Relaxed structures from a DFT study of Al substituting for Si at the coincidence interface of Si-terminated NiSi2(111) with O-terminated α-quartz SiO2(0001)

They can include metastable forms and reference structures, such as a clean host or a free molecule. Learned potentials proposed many of the starting structures, and made any amorphous part.

A periodic cell (AlNi37O48Si93), relaxed in r2SCAN with the first 33 atoms held:
179
Lattice="9.52 3.2978 0 -7.616 6.5957 0 -0.1953 -0.3357 27.5296" pbc="T T T"
Si -4.753 6.442 22.61
Si -0.022 7.899 22.603
Si -1.244 3.285 22.786
Si 3.394 4.51 22.949
O 3.27 1.289 23.214
O 0.032 6.485 23.381
O -1.68 4.636 23.582
O -0.311 2.35 23.738
O 7.643 2.522 23.679
O -5.038 5.407 23.823
O 2.839 5.8 23.769
O 3.867 3.497 24.172
Si -0.934 5.776 24.534
Si 3.783 1.877 24.675
Si 0.15 2.378 25.323
Si 2.154 5.787 25.291
Si 0.15 8.963 25.319
Si -5.512 5.615 25.396
Si 5.957 5.669 25.535
Ni -1.815 7.686 25.906
Ni 2.075 1.288 26.141
Ni 4.016 4.518 26.146
Ni 0.282 4.607 26.116
Ni 2.062 7.893 26.2
Ni -1.741 1.216 26.251
Ni -3.65 4.499 26.314
Si 5.871 3.309 26.742
Si 0.188 0.184 26.756
Si 2.116 3.443 26.841
Si -1.652 3.479 26.819
Si -3.659 6.703 26.821
Si 3.953 6.721 26.774
Si 0.157 6.785 26.802
Si -1.546 8.13 0.723
Si 4.198 4.816 0.845
Si 0.424 4.882 0.848
Si -1.508 1.579 0.926
Si 2.3 1.588 0.86
Si 2.29 8.179 0.895
Si -3.371 4.901 0.963
Ni 6.106 3.726 1.635
Ni 4.214 7.035 1.635
Ni 0.399 0.487 1.7
Ni -1.467 3.774 1.718
Ni 2.307 3.773 1.726
Ni -3.418 7.09 1.712
Ni 0.371 7.083 1.674
Si 0.415 2.67 2.448
Si 4.206 2.67 2.432
Si 6.124 5.947 2.392
Si -5.321 5.957 2.403
Si -1.504 5.984 2.432
Si 2.287 5.981 2.397
Si 0.395 9.268 2.405
Si 0.394 0.473 4.008
Si -1.491 3.778 4.014
Si 2.311 3.762 4.015
Si 6.102 3.765 3.955
Si -3.41 7.064 4.003
Si 0.397 7.077 3.977
Si 4.202 7.058 3.963
Ni -5.317 5.942 4.748
Ni 2.297 5.978 4.737
Ni 6.106 5.969 4.726
Ni 0.386 9.275 4.738
Ni 0.406 2.668 4.787
Ni 4.219 2.662 4.769
Ni -1.498 5.976 4.768
Si 2.312 1.53 5.526
Si -1.531 1.583 5.52
Si -3.408 4.861 5.529
Si 0.423 4.885 5.54
Si 4.203 4.877 5.487
Si -1.497 8.164 5.545
Si 2.294 8.165 5.515
Si 4.212 2.611 7.092
Si 0.405 2.654 7.103
Si -1.457 5.987 7.101
Si 6.017 6.025 7.147
Si 0.375 9.281 7.075
Si -5.311 5.832 7.184
Si 2.393 6.02 7.155
Ni 4.204 4.767 7.739
Ni 2.307 1.512 7.804
Ni -1.541 1.588 7.799
Ni -3.308 4.913 7.807
Ni 0.444 4.875 7.828
Ni 2.212 8.196 7.779
Ni -1.485 8.161 7.869
Si 0.378 0.453 8.566
Si 2.323 3.727 8.559
Si -1.485 3.769 8.56
Si 6.093 3.77 8.591
Si -3.39 7.05 8.626
Si 0.425 7.072 8.652
Ni 4.201 7.068 8.855
Si 4.174 5.039 10.046
Si -1.511 1.507 10.133
Si 2.343 1.526 10.161
Si -3.509 4.76 10.199
Si 0.39 4.892 10.174
Si 2.48 8.093 10.185
Si -1.455 8.199 10.268
Ni 0.411 0.454 10.8
Ni -1.488 3.717 10.79
Ni 2.295 3.785 10.796
Ni 6.021 3.824 10.842
Ni -3.327 7.018 10.885
Ni 0.475 7.125 10.922
Ni 4.272 7.036 11.43
Si 0.448 2.62 11.574
Si 4.148 2.583 11.56
Si -1.418 5.947 11.641
Si 7.999 2.779 11.731
Si 2.215 5.919 11.694
Si 6.224 5.919 11.743
Al -5.304 6.021 11.801
Ni 4.064 4.761 12.472
Si -1.344 3.018 13.094
Si 4.059 6.72 13.659
Si 8.064 4.026 13.795
Si 3.738 3.103 13.916
Si -0.961 5.218 13.86
O 2.878 7.544 14.474
O -0.166 0.1 14.591
O 2.265 3.008 14.63
O 0.526 5.07 14.563
O 4.65 1.989 14.685
O -1.833 6.15 14.848
O 5.281 6.575 14.756
O 6.818 4.231 14.867
Si 2.148 8.652 15.413
Si 1.31 3.994 15.505
Si 6.039 5.44 15.648
Si -2.622 7.314 15.634
O 0.771 8.066 16.026
O -3.963 6.609 16.17
O 0.245 3.048 16.291
O -2.401 2.998 16.492
O 4.927 4.676 16.536
O 2.262 4.819 16.528
O -6.409 5.791 16.624
O -1.72 7.852 16.857
Si -1.021 3.192 17.309
Si -4.996 6.144 17.31
Si -0.202 8.163 17.316
Si 3.591 4.638 17.449
O -0.898 4.671 17.938
O 7.453 3.021 18.019
O -4.484 4.821 18.103
O 3.525 3.2 18.17
O 2.422 0.77 18.336
O 0.271 7.032 18.364
O -1.017 2.092 18.482
O 3.672 5.844 18.502
Si -0.329 5.702 19.051
Si 2.997 2.031 19.156
Si 7.89 4.065 19.178
Si 4.305 7.158 19.195
O 3.098 7.987 19.847
O 0.893 5.062 19.902
O -1.603 6.111 19.943
O 1.743 2.575 20.009
O -0.451 0.161 20.071
O 4.251 1.562 20.061
O 6.603 4.404 20.114
O -4.147 3.399 20.314
Si 1.113 3.779 20.875
Si -2.467 7.088 20.881
Si 2.317 8.959 20.857
Si 5.888 5.418 21.165
O -0.367 3.481 21.441
O -3.474 6.086 21.679
O -6.119 6.47 21.744
O 1.288 8.024 21.681
O -1.424 7.955 21.78
O 4.617 4.758 21.929
O 2.132 4.003 22.097
O -2.602 2.556 22.32

A periodic cell (AlNi37O48Si93), relaxed in r2SCAN with the first 33 atoms held:
179
Lattice="9.52 3.2978 0 -7.616 6.5957 0 -0.1953 -0.3357 27.5296" pbc="T T T"
Si -4.753 6.442 22.61
Si -0.022 7.899 22.603
Si -1.244 3.285 22.786
Si 3.394 4.51 22.949
O 3.27 1.289 23.214
O 0.032 6.485 23.381
O -1.68 4.636 23.582
O -0.311 2.35 23.738
O 7.643 2.522 23.679
O -5.038 5.407 23.823
O 2.839 5.8 23.769
O 3.867 3.497 24.172
Si -0.934 5.776 24.534
Si 3.783 1.877 24.675
Si 0.15 2.378 25.323
Si 2.154 5.787 25.291
Si 0.15 8.963 25.319
Si -5.512 5.615 25.396
Si 5.957 5.669 25.535
Ni -1.815 7.686 25.906
Ni 2.075 1.288 26.141
Ni 4.016 4.518 26.146
Ni 0.282 4.607 26.116
Ni 2.062 7.893 26.2
Ni -1.741 1.216 26.251
Ni -3.65 4.499 26.314
Si 5.871 3.309 26.742
Si 0.188 0.184 26.756
Si 2.116 3.443 26.841
Si -1.652 3.479 26.819
Si -3.659 6.703 26.821
Si 3.953 6.721 26.774
Si 0.157 6.785 26.802
Si -1.542 8.12 0.723
Si 4.204 4.804 0.842
Si 0.431 4.87 0.847
Si -1.503 1.565 0.924
Si 2.307 1.576 0.858
Si 2.297 8.166 0.895
Si -3.364 4.883 0.962
Ni 6.111 3.713 1.633
Ni 4.223 7.018 1.631
Ni 0.406 0.473 1.695
Ni -1.459 3.758 1.714
Ni 2.314 3.759 1.723
Ni -3.411 7.071 1.707
Ni 0.379 7.07 1.669
Si 0.424 2.654 2.445
Si 4.213 2.651 2.423
Si -5.315 5.939 2.397
Si 6.133 5.931 2.39
Si -1.495 5.967 2.423
Si 2.294 5.965 2.392
Si 0.402 9.254 2.4
Si 0.404 0.45 4.003
Si 2.323 3.737 4.01
Si 6.11 3.74 3.951
Si -1.476 3.751 4.009
Si -3.398 7.031 3.995
Si 4.215 7.029 3.956
Si 0.409 7.055 3.971
Ni -5.308 5.911 4.735
Ni 6.121 5.943 4.724
Ni 2.308 5.955 4.731
Ni 0.394 9.253 4.733
Ni 0.422 2.642 4.784
Ni 4.229 2.625 4.758
Ni -1.48 5.948 4.756
Si 2.323 1.495 5.52
Si -1.516 1.559 5.52
Si -3.392 4.836 5.516
Si 4.215 4.843 5.464
Si 0.439 4.858 5.537
Si -1.483 8.133 5.535
Si 2.303 8.14 5.508
Si 0.423 2.62 7.099
Si 4.226 2.555 7.078
Si -1.432 5.948 7.086
Si 2.415 5.987 7.145
Si 6.03 5.988 7.141
Si 0.384 9.251 7.066
Si -5.297 5.788 7.162
Ni 4.217 4.702 7.705
Ni 2.316 1.46 7.798
Ni -1.514 1.557 7.803
Ni 0.465 4.84 7.83
Ni -3.284 4.886 7.79
Ni 2.216 8.173 7.776
Ni -1.468 8.115 7.859
Si 2.339 3.682 8.545
Si 0.392 0.42 8.573
Si -1.467 3.736 8.555
Si 6.116 3.731 8.562
Si -3.371 7.014 8.622
Si 0.438 7.032 8.646
Ni 4.22 7.006 8.733
Si 4.204 4.981 9.992
Si -1.462 1.46 10.143
Si 2.359 1.485 10.143
Si -3.494 4.713 10.144
Si 2.493 8.039 10.137
Si 0.412 4.854 10.184
Si -1.432 8.134 10.257
Ni 0.48 0.385 10.826
Ni -1.482 3.683 10.789
Ni 2.314 3.728 10.784
Ni 6.072 3.77 10.806
Ni -3.356 6.961 10.899
Ni 0.502 7.082 10.921
Ni 4.272 6.984 11.294
Si 4.205 2.56 11.485
Si 0.455 2.589 11.578
Si -1.404 5.918 11.644
Si -5.276 5.92 11.687
Si 2.267 5.878 11.683
Si 6.21 5.876 11.732
Si 8.027 2.742 11.755
Ni 4.138 4.667 12.37
Si -1.346 3.015 13.085
Al 4.061 6.843 13.675
Si 8.049 4.036 13.816
Si -0.982 5.22 13.877
Si 3.793 3.247 14.028
O 2.802 7.686 14.476
O 4.617 1.966 14.605
O 0.495 5.091 14.596
O -0.173 0.234 14.661
O 2.313 3.118 14.705
O 5.386 6.576 14.739
O -1.888 6.135 14.85
O 6.785 4.204 14.862
Si 2.106 8.746 15.441
Si 1.284 4.043 15.564
Si 6.03 5.432 15.648
Si -2.676 7.319 15.611
O 0.701 8.168 16.013
O -4.029 6.645 16.153
O 0.229 3.055 16.305
O 4.846 4.654 16.457
O -2.415 2.897 16.585
O 2.192 4.874 16.62
O -6.476 5.839 16.699
O -1.782 7.883 16.829
Si -1.023 3.157 17.349
Si -5.032 6.171 17.321
Si -0.262 8.193 17.302
Si 3.572 4.654 17.458
O -0.925 4.643 17.967
O 7.385 3.027 18.055
O -4.489 4.848 18.1
O 3.521 3.212 18.171
O 0.223 7.029 18.311
O 2.429 0.785 18.366
O -0.961 2.062 18.523
O 3.736 5.843 18.515
Si -0.351 5.711 19.04
Si 2.994 2.055 19.17
Si 7.881 4.057 19.2
Si 4.327 7.178 19.2
O 0.876 5.095 19.908
O -1.62 6.138 19.93
O 3.099 7.976 19.851
O 1.735 2.607 20.007
O -0.48 0.124 20.095
O 4.243 1.598 20.089
O 6.599 4.429 20.126
O -4.129 3.435 20.333
Si 1.104 3.807 20.874
Si -2.474 7.106 20.883
Si 2.318 8.941 20.867
Si 5.885 5.44 21.174
O -0.373 3.493 21.441
O -3.472 6.095 21.681
O -6.118 6.466 21.744
O 1.303 8.001 21.701
O -1.421 7.963 21.781
O 4.612 4.774 21.929
O 2.126 4.016 22.099
O -2.606 2.556 22.339

A slab (AlNi37O48Si93), relaxed in r2SCAN with the first 33 atoms held:
179
Lattice="9.52 3.2978 0 -7.616 6.5957 0 0 0 39.83" pbc="T T F"
Si -4.753 6.442 14.971
Si -0.022 7.899 14.964
Si -1.244 3.285 15.147
Si 3.394 4.51 15.31
O 3.27 1.289 15.575
O 0.032 6.485 15.743
O -1.68 4.636 15.944
O 0.027 9.118 16.041
O -0.311 2.35 16.1
O 2.839 5.8 16.13
O -5.038 5.407 16.185
O 3.867 3.497 16.533
Si -0.934 5.776 16.896
Si 3.783 1.877 17.036
Si 0.15 2.378 17.685
Si 2.154 5.787 17.652
Si 0.15 8.963 17.681
Si -5.512 5.615 17.757
Si 5.957 5.669 17.897
Ni -1.815 7.686 18.267
Ni 2.075 1.288 18.502
Ni 4.016 4.518 18.508
Ni 0.282 4.607 18.478
Ni 7.779 4.514 18.612
Ni 2.062 7.893 18.561
Ni -3.65 4.499 18.675
Si 0.188 0.184 19.118
Si 5.871 3.309 19.104
Si 3.953 6.721 19.136
Si 2.116 3.443 19.202
Si -1.652 3.479 19.181
Si -3.659 6.703 19.183
Si 0.157 6.785 19.164
O 6.503 5.013 6.497
O -1.657 6.469 6.519
O 3 8.062 6.52
O 1.879 3.204 6.593
O 7.27 3.975 7.47
O 2.553 2.158 7.622
O 3.384 6.954 7.628
O -1.05 5.501 7.658
Si 6.282 5.106 8.095
Si -2.122 6.659 8.057
Si 2.555 8.287 8.059
Si 1.56 3.321 8.175
O -3.594 6.28 8.531
O 1.028 8.228 8.505
O 0.14 2.891 8.77
O 4.913 4.628 8.764
O -2.545 2.993 8.953
O -6.208 6.036 9.012
O -1.57 7.866 8.973
O 2.233 4.483 9.076
Si -0.123 8.197 9.628
Si -1.129 3.175 9.728
Si -4.749 6.306 9.652
Si 3.676 4.713 9.791
O -0.962 4.664 10.329
O 2.784 1.158 10.361
O 7.364 3.021 10.396
O 3.719 6.164 10.495
O -4.415 5.136 10.729
O 0.255 7.021 10.677
O -1.154 2.114 10.948
O 3.827 3.551 10.911
Si -0.33 5.702 11.4
Si 3.157 2.212 11.523
Si 4.387 7.219 11.522
Si 7.902 4.001 11.572
O 0.894 5.061 12.25
O 1.78 2.59 12.298
O 9.2 3.352 12.261
O -1.573 6.131 12.328
O 3.183 7.823 12.389
O 4.249 1.549 12.495
O 5.462 6.5 12.49
O 6.714 4.216 12.662
Si 1.129 3.765 13.206
Si 2.359 8.917 13.215
Si -2.461 7.068 13.275
Si 5.924 5.343 13.522
O -0.341 3.455 13.808
O 1.262 8.059 14.028
O -3.474 6.053 14.055
O -6.125 6.486 14.111
O -1.445 7.94 14.193
O 4.628 4.77 14.31
O 2.152 3.993 14.433
O -2.619 2.598 14.681
Si -1.746 7.786 20.62
Si 0.226 4.54 20.742
Si 4.001 4.474 20.738
Si 2.104 1.247 20.753
Si 7.814 4.532 20.819
Si 2.093 7.835 20.787
Si -3.572 4.548 20.857
Ni 5.905 3.384 21.524
Ni 4.012 6.69 21.529
Ni 0.201 0.144 21.586
Ni -1.669 3.43 21.603
Ni 2.108 3.436 21.614
Ni -3.622 6.737 21.6
Ni 0.174 6.744 21.562
Si 0.216 2.329 22.326
Si 4.003 2.323 22.303
Si -5.523 5.61 22.295
Si -1.701 5.641 22.309
Si 2.084 5.639 22.291
Si 5.923 5.605 22.276
Si 0.196 8.93 22.291
Si 5.893 3.419 23.845
Si 0.195 0.138 23.898
Si -1.69 3.436 23.9
Si 2.111 3.426 23.903
Si -3.614 6.704 23.89
Si 0.199 6.745 23.87
Si 4 6.709 23.859
Ni 4.009 2.298 24.633
Ni -5.522 5.588 24.642
Ni -1.687 5.635 24.639
Ni 2.091 5.644 24.64
Ni 5.907 5.623 24.608
Ni 0.182 8.95 24.624
Ni 0.208 2.339 24.663
Si 3.999 4.521 25.348
Si 2.098 1.185 25.404
Si -3.597 4.52 25.401
Si 0.221 4.542 25.447
Si 7.796 4.555 25.416
Si -1.696 7.824 25.414
Si 2.078 7.83 25.421
Si 3.989 2.24 26.959
Si 0.197 2.332 26.988
Si -1.642 5.642 26.972
Si 5.802 5.678 27.031
Si 0.159 8.971 26.962
Si -5.522 5.466 27.071
Si 2.193 5.686 27.066
Ni 3.996 4.38 27.588
Ni 2.068 1.156 27.68
Ni -3.479 4.573 27.668
Ni 7.793 4.58 27.701
Ni -1.687 7.823 27.724
Ni 1.963 7.884 27.697
Ni 0.238 4.534 27.754
Si 0.169 0.13 28.512
Si 2.115 3.369 28.465
Si 5.899 3.439 28.463
Si -3.609 6.724 28.473
Si -1.679 3.445 28.552
Si 0.186 6.723 28.579
Ni 3.994 6.695 28.552
Si 3.952 4.658 29.861
Si 2.114 1.195 30.049
Si -3.768 4.428 29.975
Si 7.852 4.488 30.04
Si 2.202 7.742 30.026
Si 0.174 4.55 30.128
Si -1.726 7.854 30.107
Ni 2.082 3.435 30.7
Ni 5.88 3.503 30.691
Ni -3.626 6.644 30.714
Ni -7.382 6.672 30.786
Ni -1.703 3.378 30.874
Ni 0.182 6.753 30.867
Ni 3.919 6.651 31.046
Si -5.49 5.632 31.649
Si -1.746 5.673 31.565
Si 5.935 5.67 31.642
Si 0.172 8.96 31.602
Si 0.324 2.227 31.733
Al 3.951 2.175 31.718
Si 1.94 5.551 31.798
Ni 4.086 4.444 32.212
Si 6.297 3.612 33.108
Si -1.573 2.186 33.169
Si 2.016 3.571 33.156
Si -2.645 4.197 33.164
Si 4.444 7.078 33.3

A slab (AlNi37O48Si93), relaxed in r2SCAN with the first 33 atoms held:
179
Lattice="9.52 3.2978 0 -7.616 6.5957 0 0 0 39.83" pbc="T T F"
Si -4.753 6.442 14.971
Si -0.022 7.899 14.964
Si -1.244 3.285 15.147
Si 3.394 4.51 15.31
O 3.27 1.289 15.575
O 0.032 6.485 15.743
O -1.68 4.636 15.944
O 0.027 9.118 16.041
O -0.311 2.35 16.1
O 2.839 5.8 16.13
O -5.038 5.407 16.185
O 3.867 3.497 16.533
Si -0.934 5.776 16.896
Si 3.783 1.877 17.036
Si 0.15 2.378 17.685
Si 2.154 5.787 17.652
Si 0.15 8.963 17.681
Si -5.512 5.615 17.757
Si 5.957 5.669 17.897
Ni -1.815 7.686 18.267
Ni 2.075 1.288 18.502
Ni 4.016 4.518 18.508
Ni 0.282 4.607 18.478
Ni 7.779 4.514 18.612
Ni 2.062 7.893 18.561
Ni -3.65 4.499 18.675
Si 0.188 0.184 19.118
Si 5.871 3.309 19.104
Si 3.953 6.721 19.136
Si 2.116 3.443 19.202
Si -1.652 3.479 19.181
Si -3.659 6.703 19.183
Si 0.157 6.785 19.164
O 6.505 5.012 6.5
O -1.656 6.464 6.521
O 3.002 8.062 6.523
O 1.878 3.203 6.596
O 7.271 3.974 7.473
O 2.553 2.157 7.624
O 3.387 6.954 7.631
O -1.049 5.498 7.662
Si 6.283 5.104 8.099
Si -2.121 6.657 8.059
Si 2.556 8.286 8.062
Si 1.56 3.32 8.177
O -3.594 6.277 8.534
O 1.029 8.226 8.507
O 0.141 2.889 8.774
O 4.913 4.626 8.766
O -2.545 2.991 8.957
O -6.208 6.035 9.015
O -1.569 7.864 8.975
O 2.233 4.482 9.078
Si -0.123 8.195 9.629
Si -1.128 3.173 9.732
Si -4.749 6.305 9.655
Si 3.675 4.713 9.793
O -0.962 4.662 10.332
O 2.785 1.159 10.361
O 7.364 3.019 10.396
O 3.719 6.164 10.495
O -4.416 5.137 10.733
O 0.254 7.02 10.679
O 3.827 3.552 10.915
O -1.153 2.112 10.952
Si -0.329 5.701 11.402
Si 3.157 2.212 11.525
Si 4.39 7.216 11.524
Si 7.904 3.997 11.573
O 1.78 2.589 12.299
O 9.205 3.345 12.255
O 0.896 5.06 12.251
O -1.572 6.129 12.331
O 3.188 7.815 12.398
O 4.25 1.548 12.496
O 5.468 6.493 12.486
O 6.72 4.21 12.667
Si 1.129 3.764 13.207
Si 2.362 8.914 13.216
Si -2.461 7.067 13.276
Si 5.927 5.339 13.523
O -0.341 3.455 13.807
O 1.261 8.059 14.028
O -3.474 6.052 14.055
O -6.125 6.487 14.112
O -1.446 7.94 14.193
O 4.628 4.769 14.309
O 2.151 3.992 14.434
O -2.619 2.598 14.682
Si -1.747 7.787 20.621
Si 0.226 4.541 20.741
Si 3.999 4.476 20.738
Si 2.103 1.247 20.752
Si 7.814 4.534 20.819
Si 2.092 7.837 20.788
Si -3.573 4.549 20.858
Ni 5.904 3.386 21.525
Ni 4.009 6.692 21.529
Ni 0.2 0.146 21.586
Ni -1.668 3.432 21.602
Ni 2.106 3.434 21.614
Ni -3.622 6.738 21.6
Ni 0.172 6.745 21.562
Si 0.214 2.33 22.331
Si 4.002 2.324 22.303
Si -5.525 5.612 22.295
Si -1.702 5.641 22.31
Si 2.081 5.639 22.288
Si 5.923 5.609 22.273
Si 0.195 8.931 22.291
Si 5.893 3.425 23.845
Si 0.192 0.14 23.899
Si -1.689 3.438 23.9
Si 2.107 3.424 23.903
Si -3.616 6.704 23.891
Si 0.195 6.746 23.87
Si 3.995 6.712 23.859
Ni 4.009 2.299 24.631
Ni -5.526 5.592 24.642
Ni -1.69 5.635 24.641
Ni 2.085 5.641 24.636
Ni 5.907 5.632 24.604
Ni 0.179 8.952 24.623
Ni 0.205 2.339 24.671
Si 3.999 4.525 25.335
Si 2.097 1.187 25.409
Si -3.602 4.526 25.405
Si 7.79 4.558 25.418
Si -1.697 7.824 25.416
Si 2.074 7.828 25.412
Si 0.216 4.543 25.454
Si 3.988 2.24 26.957
Si 0.188 2.333 27
Si -1.646 5.641 26.977
Si 5.808 5.689 27.029
Si 0.158 8.97 26.961
Si -5.532 5.472 27.071
Si 2.184 5.675 27.058
Ni 4.001 4.386 27.568
Ni 2.066 1.161 27.689
Ni -3.49 4.586 27.675
Ni 7.784 4.581 27.705
Ni -1.687 7.823 27.725
Ni 1.959 7.869 27.684
Ni 0.227 4.533 27.765
Si 0.152 0.121 28.489
Si 2.115 3.381 28.452
Si 5.899 3.443 28.456
Si -3.614 6.732 28.485
Si -1.693 3.444 28.563
Si 0.186 6.711 28.587
Ni 3.992 6.701 28.563
Si 3.961 4.668 29.831
Si -3.786 4.442 29.989
Si 2.205 7.702 30.013
Si 2.068 1.199 30.053
Si 7.846 4.49 30.071
Si -1.712 7.837 30.09
Si 0.166 4.516 30.166
Ni 2.138 3.445 30.686
Ni 5.86 3.466 30.686
Ni -7.403 6.607 30.742
Ni -3.636 6.693 30.739
Ni -1.778 3.396 30.868
Ni 0.177 6.737 30.879
Ni 3.909 6.612 31.065
Si 3.933 2.205 31.533
Si -5.519 5.628 31.628
Si -1.756 5.661 31.571
Si 0.156 8.956 31.611
Si 5.908 5.655 31.679
Al 0.331 2.212 31.81
Si 1.946 5.547 31.822
Ni 4.099 4.321 32.194
Si 6.268 3.603 33.133
Si -1.663 2.204 33.233
Si 2.09 3.581 33.166
Si -2.714 4.223 33.176
Si 4.384 7.178 33.313

A slab (AlNi37O48Si93), relaxed in r2SCAN with the first 33 atoms held:
179
Lattice="9.52 3.2978 0 -7.616 6.5957 0 0 0 39.83" pbc="T T F"
Si -4.753 6.442 14.971
Si -0.022 7.899 14.964
Si -1.244 3.285 15.147
Si 3.394 4.51 15.31
O 3.27 1.289 15.575
O 0.032 6.485 15.743
O -1.68 4.636 15.944
O 0.027 9.118 16.041
O -0.311 2.35 16.1
O 2.839 5.8 16.13
O -5.038 5.407 16.185
O 3.867 3.497 16.533
Si -0.934 5.776 16.896
Si 3.783 1.877 17.036
Si 0.15 2.378 17.685
Si 2.154 5.787 17.652
Si 0.15 8.963 17.681
Si -5.512 5.615 17.757
Si 5.957 5.669 17.897
Ni -1.815 7.686 18.267
Ni 2.075 1.288 18.502
Ni 4.016 4.518 18.508
Ni 0.282 4.607 18.478
Ni 7.779 4.514 18.612
Ni 2.062 7.893 18.561
Ni -3.65 4.499 18.675
Si 0.188 0.184 19.118
Si 5.871 3.309 19.104
Si 3.953 6.721 19.136
Si 2.116 3.443 19.202
Si -1.652 3.479 19.181
Si -3.659 6.703 19.183
Si 0.157 6.785 19.164
O 6.5 5.005 6.49
O -1.653 6.478 6.514
O 3 8.057 6.515
O 1.884 3.204 6.587
O 7.27 3.974 7.467
O 2.557 2.16 7.619
O 3.383 6.951 7.625
O -1.049 5.506 7.652
Si 6.284 5.107 8.089
Si -2.12 6.666 8.053
Si 2.555 8.285 8.053
Si 1.564 3.326 8.168
O -3.593 6.288 8.524
O 1.029 8.228 8.502
O 0.143 2.899 8.763
O 4.918 4.631 8.764
O -2.543 3 8.938
O -6.206 6.035 9.004
O -1.567 7.869 8.972
O 2.237 4.489 9.067
Si -4.748 6.306 9.645
Si -0.121 8.198 9.626
Si -1.129 3.181 9.717
Si 3.677 4.713 9.788
O -0.964 4.668 10.322
O 2.779 1.153 10.361
O 7.37 3.019 10.397
O 3.72 6.159 10.499
O -4.411 5.132 10.716
O 0.256 7.021 10.674
O -1.157 2.118 10.936
O 3.824 3.546 10.903
Si -0.33 5.702 11.396
Si 3.156 2.209 11.52
Si 4.38 7.227 11.518
Si 7.895 4.01 11.568
O 0.893 5.057 12.244
O 1.782 2.589 12.299
O 9.185 3.374 12.282
O -1.571 6.13 12.326
O 3.166 7.845 12.36
O 4.252 1.548 12.49
O 5.445 6.521 12.506
O 6.696 4.234 12.644
Si 1.129 3.765 13.205
Si 2.352 8.925 13.213
Si -2.46 7.068 13.273
Si 5.917 5.353 13.521
O -0.339 3.456 13.808
O 1.263 8.058 14.028
O -3.473 6.055 14.055
O -6.123 6.483 14.11
O -1.444 7.941 14.19
O 4.628 4.771 14.312
O 2.152 3.995 14.43
O -2.618 2.598 14.678
Si -1.746 7.787 20.621
Si 0.226 4.539 20.743
Si 4.002 4.475 20.738
Si 2.104 1.247 20.753
Si 7.815 4.531 20.818
Si 2.094 7.835 20.787
Si -3.571 4.549 20.857
Ni 5.905 3.385 21.527
Ni 4.013 6.691 21.529
Ni 0.202 0.144 21.585
Ni -1.669 3.428 21.603
Ni 2.108 3.436 21.614
Ni -3.621 6.739 21.6
Ni 0.174 6.744 21.561
Si 0.216 2.328 22.326
Si 4.003 2.324 22.305
Si -5.522 5.611 22.294
Si -1.7 5.639 22.305
Si 2.086 5.64 22.289
Si 5.923 5.606 22.278
Si 0.197 8.93 22.289
Si 5.895 3.422 23.848
Si 0.197 0.138 23.897
Si -1.689 3.432 23.9
Si 2.112 3.429 23.904
Si -3.612 6.706 23.89
Si 0.2 6.744 23.869
Si 4.003 6.711 23.859
Ni 4.01 2.302 24.635
Ni -5.519 5.59 24.642
Ni -1.687 5.63 24.632
Ni 2.094 5.647 24.637
Ni 5.907 5.625 24.614
Ni 0.185 8.95 24.622
Ni 0.21 2.337 24.663
Si 2.1 1.185 25.406
Si -3.597 4.521 25.405
Si 0.224 4.543 25.438
Si 4 4.524 25.355
Si 7.797 4.555 25.416
Si -1.694 7.82 25.404
Si 2.082 7.832 25.418
Si 3.993 2.245 26.959
Si 0.193 2.332 26.991
Si -1.642 5.63 26.965
Si 5.808 5.684 27.044
Si 0.16 8.971 26.958
Si -5.521 5.473 27.071
Si 2.198 5.69 27.062
Ni 3.999 4.387 27.6
Ni 2.069 1.159 27.682
Ni 0.244 4.537 27.739
Ni -3.485 4.579 27.676
Ni 7.792 4.579 27.701
Ni -1.683 7.811 27.706
Ni 1.97 7.889 27.695
Si 5.904 3.43 28.45
Si 0.155 0.135 28.514
Si 2.113 3.377 28.457
Si -3.609 6.723 28.473
Si -1.678 3.448 28.55
Si 0.198 6.716 28.565
Ni 3.998 6.708 28.585
Si 3.964 4.673 29.88
Si 2.09 1.186 30.032
Si -3.787 4.433 30.006
Si 2.193 7.755 30.025
Si 0.195 4.538 30.119
Si 7.816 4.485 30.066
Si -1.707 7.81 30.07
Ni 2.107 3.402 30.694
Ni 5.854 3.407 30.672
Ni -3.635 6.67 30.726
Ni 0.223 0.088 30.788
Ni -1.678 3.4 30.847
Ni 0.193 6.746 30.855
Ni 3.839 6.628 31.094
Si 3.958 2.173 31.501
Al 5.895 5.649 31.644
Si -1.729 5.665 31.552
Si 0.169 8.946 31.614
Si 0.309 2.241 31.74
Si -5.508 5.63 31.654
Si 1.929 5.528 31.825
Ni 4.046 4.245 32.207
Si 6.317 3.577 33.121
Si -1.573 2.208 33.175
Si 1.983 3.549 33.162
Si -2.645 4.226 33.158
Si 4.422 7.213 33.334
